DFT results

Cu<sub>2</sub>B<sub>2</sub>Te<sub>3</sub>S (C2) | PET-OMat-S (machine-learned potential) (remark: without LO-TO splitting) | top zone-centre optical mode 568 1/cm
TaW<sub>2</sub>B<sub>6</sub> (R-3m), -1.5% uniaxial strain along [11-20] | HISS | mean atomic volume 9 Å³ per atom
Na<sub>2</sub>AlGaS<sub>4</sub> (I-42m) | r2SCAN | mean atomic volume 20 Å³ per atom
Pb3C2Ge (Cm) | HSE06 | mean atomic volume 22 Å³ per atom
ScAg<sub>2</sub>Ga<sub>2</sub> (I4/mmm) | HSE12s | calculated band gap 0.0 eV
CuHg2GaS4 (I-42m) | PBEsol | Voigt–Reuss–Hill shear modulus 23.37 GPa | Young's modulus (Voigt–Reuss–Hill average) 63.23 GPa | elastic stiffness coefficient c<sub>11</sub> 87.88 GPa | elastic stiffness coefficient c<sub>12</sub> 60.14 GPa | elastic stiffness coefficient c<sub>13</sub> 63.37 GPa | elastic stiffness coefficient c<sub>33</sub> 96.00 GPa
Co<sub>2</sub>Fe (C2/c), -1.2% uniaxial strain along [010] | SevenNet-0 (machine-learned potential) | mean atomic volume 11 Å³ per atom
La<sub>2</sub>NSeF (C2/m) | PBEsol (remark: doubtful) | directional harmonic mean hole mass ⟨1/m<sub>h</sub>*⟩⁻¹ 1.561 m_e
Sc<sub>2</sub>GeTe<sub>4</sub> (R-3m) | rVV10 | mean atomic volume 31 Å³ per atom
Ga<sub>3</sub>AlSb<sub>4</sub> (Amm2), -1.2% uniaxial strain along [001] | HSE06 | mean atomic volume 29 Å³ per atom
KMgCuS<sub>2</sub> (P2/c), +3% shear strain between [001] and [010] | PBEsol (remark: without LO-TO splitting) | top zone-centre optical mode 420 1/cm
LiRuF<sub>6</sub> (P312), -1.2% biaxial strain in the (0001) plane | r2SCAN-L | mean atomic volume 11 Å³ per atom
Cd<sub>2</sub>MnI<sub>6</sub> (P-31m) | r2SCAN+rVV10 | lowest zone-center optical phonon frequency (negative if imaginary) 37.33 1/cm
YAg (Pm-3m) | PBEsol | lattice parameter a 3.581 Å | crystallographic density D<sub>x</sub> 7.117 g cm⁻³ | mean nearest-neighbor separation 3.101 Å | avg. distance from Ag to its 8 NNs 3.101 Å [lab value: a = 3.62 Å (CsCl type, 298 K)]
InAlSb2 (P-4m2), +2% biaxial strain in the (001) plane | PBEsol+SOC | mean atomic volume 32 Å³ per atom
K<sub>2</sub>Sr<sub>2</sub>AsP (P-4m2) | r2SCAN+D3(BJ) | mean atomic volume 34 Å³ per atom